With r²SCAN+rVV10//rev-vdW-DF2, we obtain for the reaction 3 WOF4(g) + 1/2 chd(g) → W(s) + 2 WF6(g) + 3 CO(g) + 2 H2(g) (chd: 1,3-cyclohexadiene) (remark: this method missed its lab check, putting depositions too far uphill) an electronic reaction energy ΔEr of 5.91 eV, a Gibbs free energy change at 200 °C for gaseous reactants and products each at 1 bar of 3.20 eV, a Gibbs free energy change at 300 °C for gaseous reactants and products each at 1 bar of 2.74 eV and a Gibbs free energy change at 400 °C for gaseous reactants and products each at 1 bar of 2.27 eV. With r²SCAN+rVV10//rev-vdW-DF2, we obtain for the reaction Ir(hfac)(CO)2(g) + 1/2 Si2H6(g) → Ir(s) + SiH3OC(CF3)(CHC(CF3)(O))(g) + 2 CO(g) (hfac: hexafluoroacetylacetonate) (remark: this method missed its lab check, putting depositions too far uphill) an electronic reaction energy ΔEr of 0.86 eV, a Gibbs free energy change at 200 °C for gaseous reactants and products each at 1 bar of -0.34 eV, a Gibbs free energy change at 300 °C for gaseous reactants and products each at 1 bar of -0.58 eV and a Gibbs free energy change at 400 °C for gaseous reactants and products each at 1 bar of -0.81 eV. Calculations on the reaction Pt(CH3)2(CO)2(g) + 2 (CH3)2NNH2(g) → Pt(s) + 2 CH3NCH2(g) + 2 HCN(g) + 2 CO(g) + 5 H2(g) with rev-vdW-DF2 (remark: this method missed its lab check, putting depositions too far uphill) yield an electronic reaction energy ΔEr of 5.07 eV, a Gibbs free energy change at 200 °C for gaseous reactants and products each at 1 bar of -1.39 eV, a Gibbs free energy change at 300 °C for gaseous reactants and products each at 1 bar of -2.46 eV and a Gibbs free energy change at 400 °C for gaseous reactants and products each at 1 bar of -3.53 eV. Calculations on the gas-to-solid reaction forming one MoSi2(s) from MoCl4(g) and 10 SiH2Cl2(g), with 8 SiHCl3(g) and 6 H2(g) as by-products with r²SCAN+rVV10//rev-vdW-DF2 (remark: this method missed its lab check, putting depositions too far uphill) yield an electronic reaction energy ΔEr of -4.67 eV, a Gibbs free energy change at 200 °C for gaseous reactants and products each at 1 bar of -5.68 eV, a Gibbs free energy change at 300 °C for gaseous reactants and products each at 1 bar of -5.85 eV and a Gibbs free energy change at 400 °C for gaseous reactants and products each at 1 bar of -6.03 eV. With optB88-vdW//rev-vdW-DF2, we obtain for the reaction Ni(iPr-dad)2(g) → Ni(s) + 2 CH3CHCH2(g) + 2 CH3CN(g) + 2 C2H4(g) + 2 HCN(g) + 2 H2(g) (iPr-dad: 1,4-diisopropyl-1,4-diazabutadiene) (remark: this method missed its lab check, putting depositions too far uphill) an electronic reaction energy ΔEr of 7.62 eV, a Gibbs free energy change at 200 °C for gaseous reactants and products each at 1 bar of -0.58 eV, a Gibbs free energy change at 300 °C for gaseous reactants and products each at 1 bar of -2.06 eV and a Gibbs free energy change at 400 °C for gaseous reactants and products each at 1 bar of -3.54 eV. With RPBE//rev-vdW-DF2, we obtain for the reaction Ru(dmbd)(CO)3(g) + 3 CH3OH(g) → Ru(s) + dmbd(g) + 6 HCHO(g) (dmbd: 2,3-dimethylbutadiene) (remark: this method missed its lab check, putting depositions too far uphill) an electronic reaction energy ΔEr of 4.67 eV, a Gibbs free energy change at 200 °C for gaseous reactants and products each at 1 bar of 2.08 eV, a Gibbs free energy change at 300 °C for gaseous reactants and products each at 1 bar of 1.65 eV and a Gibbs free energy change at 400 °C for gaseous reactants and products each at 1 bar of 1.22 eV. With RPBE//rev-vdW-DF2, we obtain for the reaction Co(tmeda)Cl2(g) + H2O(g) → Co(s) + tmeda(g) + 1/2 O2(g) + 2 HCl(g) (tmeda: tetramethylethylenediamine) (remark: this method missed its lab check, putting depositions too far uphill) an electronic reaction energy ΔEr of 2.85 eV, a Gibbs free energy change at 200 °C for gaseous reactants and products each at 1 bar of 1.64 eV, a Gibbs free energy change at 300 °C for gaseous reactants and products each at 1 bar of 1.44 eV and a Gibbs free energy change at 400 °C for gaseous reactants and products each at 1 bar of 1.24 eV. Calculations on the reaction TiF4(g) + 3 SiH4(g) → TiSi2(s) + SiF4(g) + 6 H2(g) with r²SCAN+rVV10//rev-vdW-DF2 (remark: this method missed its lab check, putting depositions too far uphill) yield an electronic reaction energy ΔEr of -1.63 eV, a Gibbs free energy change at 200 °C for gaseous reactants and products each at 1 bar of -3.02 eV, a Gibbs free energy change at 300 °C for gaseous reactants and products each at 1 bar of -3.28 eV and a Gibbs free energy change at 400 °C for gaseous reactants and products each at 1 bar of -3.56 eV.